According to r2SCAN, intermetallic SrNi4Au8 (I4/mmm, tetragonal) has a Ni 3d PDOS per atom integrated over occupied states of 8.9, an occupied Ni 3d band center relative to the Fermi level of -1.58 eV, an Au 5d PDOS per atom integrated over occupied states of 9.8 and an occupied Au 5d band center relative to the Fermi level of -4.48 eV.

According to r2SCAN, intermetallic CoNiRh (P2_1/m, monoclinic) has a Co 3d PDOS per atom integrated over occupied states of 7.7, an occupied Co 3d band center relative to the Fermi level of -2.99 eV, a Ni 3d PDOS per atom integrated over occupied states of 8.8, an occupied Ni 3d band center relative to the Fermi level of -2.31 eV, a Rh 4d PDOS per atom integrated over occupied states of 8.3 and an occupied Rh 4d band center relative to the Fermi level of -3.10 eV.